| Formula | Space group | System | Theory | Remark | Result |
|---|---|---|---|---|---|
| IrSi | Pnma | dissolved Co, rich limits set by the pure elements or spontaneous vacancies, ignoring other compounds | RPBE on r2SCAN geometries | the same calculation in r2SCAN missed its lab check; this route is in doubt | equilibrium activation energy for diffusion by the Si vacancy mechanism, relative to its most stable site (Ir-rich limit) 3.30 eV; activation energy for Si-vacancy-mediated diffusion at equilibrium under Si-rich conditions, referenced to the most stable site 7.28 eV |
| NbSi2 | P6_222 | Al solute, chemical potentials bounded by the elemental phases or spontaneous vacancy formation, competing compounds not considered | optB86b-vdW on r2SCAN geometries | the same calculation in r2SCAN missed its lab check | equilibrium activation energy for diffusion by the Si vacancy mechanism, relative to its most stable site (Nb-rich limit) 2.38 eV; activation energy for Si-vacancy-mediated diffusion at equilibrium under Si-rich conditions, referenced to the most stable site 3.18 eV |